Crystal, Theory, Remark, Result
body-centered cubic K(111)/rhombohedral Bi2Se3(0001) interface, r²SCAN+rVV10, this method failed a lab check: work of separation, work of separation 0.893 J/m2
hexagonal AlB2(10-12)/TiAl3-type NbGa3(001) interface, r²SCAN+rVV10, -, work of separation 2.69 J/m2; smallest cross-interface atomic separation 2.18 Å; contact potential 0.544 eV
rhombohedral RbLuS2(10-14)/cubic BaSnO3(110) interface, r²SCAN+rVV10, -, work of separation 0.855 J/m2; smallest cross-interface atomic separation 2.16 Å; interface dipole (ID) -0.105 eV
"cubic RbF(100)/cubic Ge(100) interface, fit 2", r²SCAN+rVV10, -, work of separation 0.326 J/m2; smallest cross-interface atomic separation 1.91 Å; interface dipole (ID) -2.03 eV
hexagonal Ru(10-10)/wolframite-type ZnWO4(010) interface, r²SCAN+rVV10, this method failed a lab check: work of separation, work of separation 1.47 J/m2
monoclinic HfS3(001)/tetragonal AlInAs2(100) [zincblende (110)] interface, r²SCAN+rVV10, -, work of separation 0.243 J/m2; smallest cross-interface atomic separation 3.32 Å; interface dipole (ID) -0.146 eV
Fm-3m Au(100) on P63/mmc YSF(10-10), r²SCAN+rVV10, this method failed a lab check: work of separation, work of separation 0.593 J/m2
monoclinic HfS3(001)/cuprite Cu2O(110) interface, r²SCAN+rVV10, -, work of separation 0.838 J/m2; smallest cross-interface atomic separation 2.17 Å; interface dipole (ID) 0.894 eV
"α-Ta(110)/D03 LaMg3(111) interface, fit 3", r²SCAN+rVV10, -, work of separation 2.47 J/m2; smallest cross-interface atomic separation 2.74 Å; contact potential 1.97 eV
face-centered cubic Au(100)/orthorhombic PdSe2(001) interface, r²SCAN+rVV10, this method failed a lab check: work of separation, work of separation 1.01 J/m2
Fm-3m VN(100) on Fm-3m KI(110), r²SCAN+rVV10, this method failed a lab check: work of separation, work of separation 0.346 J/m2
fcc Co(100)/orthorhombic AlGaN2(010) [wurtzite (10-10)] interface, r²SCAN+rVV10, this method failed a lab check: work of separation, work of separation 2.43 J/m2
tetragonal LaCuOS(102)/cubic AlAs(110) interface, r²SCAN+rVV10, -, work of separation 1.17 J/m2; smallest cross-interface atomic separation 1.80 Å; interface dipole (ID) -1.29 eV
"body-centered cubic Nb(110)/hexagonal Tm(0001) interface, fit 4", r²SCAN+rVV10, -, work of separation 3.15 J/m2; smallest cross-interface atomic separation 2.87 Å; contact potential 1.21 eV
orthorhombic perovskite LaCrO3(100)/orthorhombic BaSiN2(010) interface, r²SCAN+rVV10, -, work of separation 0.707 J/m2; smallest cross-interface atomic separation 2.64 Å; interface dipole (ID) 1.84 eV
cubic LuPd(110)/rutile-type IrO2(110) interface, r²SCAN+rVV10, -, work of separation 4.17 J/m2; smallest cross-interface atomic separation 2.12 Å; contact potential -2.60 eV
Cmcm CaSO4(100) on Pmn21 Ag3PS4(100), r²SCAN+rVV10, -, work of separation 0.425 J/m2; smallest cross-interface atomic separation 2.49 Å; interface dipole (ID) -0.188 eV
cubic AlP(110)/trigonal SrMg2As2(0001) interface, r²SCAN+rVV10, -, work of separation 0.904 J/m2; smallest cross-interface atomic separation 2.45 Å; interface dipole (ID) 1.57 eV
face-centered cubic Au(111)/rhombohedral InGaZnO4(11-20) interface, r²SCAN+rVV10, this method failed a lab check: work of separation, work of separation 0.973 J/m2
"B3 BeTe(110)/cubic SrTiO3(100) interface, fit 4", r²SCAN+rVV10, -, work of separation 0.491 J/m2; smallest cross-interface atomic separation 1.55 Å; interface dipole (ID) 1.10 eV
"R3m Sb2TeSe2(0001) on F-43m InP(111)A, fit 2", r²SCAN+rVV10, -, work of separation 0.405 J/m2; smallest cross-interface atomic separation 3.20 Å; interface dipole (ID) -0.401 eV
Cmcm ZrGe2(021) on Immm Ti3B4(001), r²SCAN+rVV10, -, work of separation 2.93 J/m2; smallest cross-interface atomic separation 2.23 Å; contact potential 0.958 eV
trigonal Te(10-10)/cubic CsBr(110) interface, r²SCAN+rVV10, -, work of separation 0.300 J/m2; smallest cross-interface atomic separation 3.47 Å; interface dipole (ID) 0.545 eV
cubic ZrC(100)/cubic CsPbF3(100) interface, r²SCAN+rVV10, this method failed a lab check: work of separation, work of separation 1.13 J/m2
cubic CoAl2O4(100)/chalcopyrite MgGeAs2(001) interface, r²SCAN+rVV10, -, work of separation 2.34 J/m2; smallest cross-interface atomic separation 1.85 Å; interface dipole (ID) -0.171 eV
"orthorhombic PtSi(100)/cubic SrTiO3(110) interface, fit 2", r²SCAN+rVV10, this method failed a lab check: work of separation, work of separation 1.55 J/m2
rhombohedral CdCN2(11-20)/cubic CdTe(110) interface, r²SCAN+rVV10, -, work of separation 0.483 J/m2; smallest cross-interface atomic separation 2.23 Å; interface dipole (ID) -0.494 eV
"orthorhombic Ag3Sn(100)/fcc Cu(111) interface, fit 3", r²SCAN+rVV10, -, work of separation 2.29 J/m2; smallest cross-interface atomic separation 2.53 Å; contact potential -0.467 eV
I4/mmm BaO2(110) on P-3m1 SrMg2N2(10-11), r²SCAN+rVV10, -, work of separation 0.611 J/m2; smallest cross-interface atomic separation 2.13 Å; interface dipole (ID) -1.02 eV
cubic CdSe(110)/L-Mg2NF(001) interface, r²SCAN+rVV10, -, work of separation 0.713 J/m2; smallest cross-interface atomic separation 2.28 Å; interface dipole (ID) 1.45 eV
"hexagonal BaAg5(10-10)/fcc Cu(111) interface, fit 2", r²SCAN+rVV10, -, work of separation 2.13 J/m2; smallest cross-interface atomic separation 2.47 Å; contact potential -0.730 eV
orthorhombic LaOS(110)/hexagonal LiO(10-10) interface, r²SCAN+rVV10, -, work of separation 0.932 J/m2; smallest cross-interface atomic separation 1.87 Å; interface dipole (ID) 1.10 eV